{"compound": "AuNiCa₂N", "space_group": "No. 123", "method": "r2SCAN", "gold electric field gradient (V_zz) [×10²¹ V/m²]": -10.5, "quadrupole asymmetry parameter for gold": 0.00, "Au NQCC (absolute value) [MHz]": 139, "highest ν_NQR(Au) [MHz]": 69.5}
{"compound": "PtIrMoNb", "space_group": "No. 47", "method": "r2SCAN", "Mo NQCC (absolute value) [MHz]": 1.22, "highest ν_NQR(Mo) [MHz]": 0.356, "iridium electric field gradient (V_zz) [×10²¹ V/m²]": -6.00, "quadrupole asymmetry parameter for iridium": 0.20, "Ir NQCC (absolute value) [MHz]": 118, "highest ν_NQR(Ir) [MHz]": 59.6}
{"compound": "FeCaSi₃", "space_group": "No. 107", "method": "r2SCAN", "Weiss constant θ [K]": 8.0}
{"compound": "Pt₉IrRh₂", "space_group": "No. 123", "method": "r²SCAN+SOC", "MAE density [MJ/m³]": -0.28, "magnetic anisotropy ΔE [meV per magnetic atom]": -0.077, "spin magnetization [T]": 0.16}